When gamma-TaNO is calculated with r2SCAN, the low-frequency dielectric constant is 34.
When Au3NbSe2STe [Cm, No. 8] is calculated with PBEsol (remark: doubtful), the low-frequency dielectric constant is 10.
We ran PBEsol on Ba2SH2 [P-3m1] (at 8 GPa) and found that its low-frequency dielectric constant is 10.
We ran r2SCAN on AlSbF6 [C2/m] and found that its low-frequency dielectric constant is 11.
We ran r2SCAN+D3(BJ) on Sc3YO6 [R-3, No. 148] and found that its low-frequency dielectric constant is 17.
When K2PdO3 [C2/m, No. 12] is calculated with r2SCAN (remark: doubtful), the low-frequency dielectric constant is 17.
When BaSr2MgTe4 [P2/m, No. 10] is calculated with PBEsol, the low-frequency dielectric constant is 23.
We ran r2SCAN on CdZn2S3 [Cc, No. 9] (at 2 gigapascals) and found that its low-frequency dielectric constant is 9.
We ran r2SCAN on VBiO5 [C2/c, No. 15] ((001) plane strained biaxially by +0.75%) and found that its low-frequency dielectric constant is 13.
We ran r2SCAN on MgAg2SiSe4 [Pmn21, No. 31] and found that its low-frequency dielectric constant is 8.
When AgCd2AlSe4 [I-4, No. 82] (at 2 gigapascals) is calculated with r2SCAN (remark: doubtful), the low-frequency dielectric constant is 9.
When Sc3In3GaN7 [R3m] is calculated with PBEsol (remark: doubtful), the low-frequency dielectric constant is 52.
When MgO (strained +4.5% in shear between [001] and [110]) is calculated with PBEsol, the low-frequency dielectric constant is 10. In experiments on unstrained MgO (cubic, Fm-3m), the static permittivity is 9.6.
When RbScGeCl6 [P312, No. 149] is calculated with BLYP, the low-frequency dielectric constant is 14.
When Y2SiMoO8 [I-4, No. 82] ((001) plane strained biaxially by +1.2%) is calculated with r2SCAN, the low-frequency dielectric constant is 16.
When ordered CuAl0.5Ga0.5Te2 [I-4, No. 82] is calculated with r2SCAN (remark: doubtful), the low-frequency dielectric constant is 12.
We ran PBEsol on ordered GaP0.2As0.8 [Imm2, No. 44] (remark: doubtful) and found that its low-frequency dielectric constant is 15.
When PbBiVO5 [P-1, No. 2] (at 10 gigapascals) is calculated with r2SCAN, the low-frequency dielectric constant is 26.